Simulation summary

| Formula | Case | Method | Remark | Hf 4f7/2 chemical shift referenced to the substrate's own Hf 4f7/2 line [eV] |
|---|---|---|---|---|
| OH-terminated m-HfO2(-111) (terminal OH: 2.3 nm⁻², bridging OH: 2.3 nm⁻²) | surface Hf atom (bonded to 6 O, and to N of the adsorbate; 1.5 Å below the adsorbate-free surface's top heavy atom) beside the adsorbed product of the step O-H* + O-Hf(NMe2)3* → (O)2Hf(NMe2)2* + HNMe2 (earlier: Hf(NMe2)4 binds at O-H and loses NMe2 as HNMe2), surface concentration Γ = 0.76 nm⁻² | HSE06 ΔSCF on r2SCAN+rVV10 geometries | its lab check passed, but had no case like this; the product may have lower forms; less sure for a transition metal in a compound | -0.06 |